- H2O2* dissociation to OOH* and H* on the Ir(111) surface at a Cp precoverage of 1.9 nm⁻², cell cross-section 1.61 nm^2: harmonic transition-state theory on r2SCAN+rVV10//rev-vdW-DF2 (remark: the same calculation in rev-vdW-DF2 missed its lab check on clean surfaces' barriers; the layer has a lower arrangement that the search missed; any barrier to entering the layer is left out) log10 of the reactive sticking probability at 300 °C, assuming no blocking by the layer 0.0
- surface reaction H2(a) → 2 H(a) on ruthenium (10-15) precovered with 1.8 dmpd per square nanometre, 1.69 nm² cell, dmpd: 2,4-dimethylpentadienyl: harmonic transition-state theory on r2SCAN+rVV10//rev-vdW-DF2 (remark: the same calculation in rev-vdW-DF2 missed its lab check on clean surfaces' barriers; any barrier to entering the layer is left out) log10 of the reactive sticking probability at 300 °C, assuming no blocking by the layer 0.0
- reaction MoHCp(CO)3* → MoH(CO)3* + (Cp)* on Mo(110) precovered with 9.1 NH per nm², cell cross-section 1.75 nm^2: harmonic transition-state theory on rev-vdW-DF2 (remark: this method missed its lab check on clean surfaces' barriers; the layer has a lower arrangement that the search missed; the barrier may be far too high, as the path may not begin at the reactant's lowest pose; only an estimate, as no saddle converged; may be too fast, as any rise to the separated fragments isn't counted) log10 of the reactive sticking probability at 300 °C, assuming no blocking by the layer 0.0
- reaction Rh(acac)(cod)* → Rh(cyclo[CH2CH2CHCHCH2CHCHCH])(acac)* + H* on Rh(211) precovered with 11.2 H per nm², 1.78 nm² cell, acac: acetylacetonate, cod: 1,5-cyclooctadiene: harmonic transition-state theory on rev-vdW-DF2 (remark: this method missed its lab check on clean surfaces' barriers; any barrier to entering the layer is left out; may be too fast, as any rise to the separated fragments isn't counted) log10 of the reactive sticking probability at 300 °C, assuming no blocking by the layer 0.0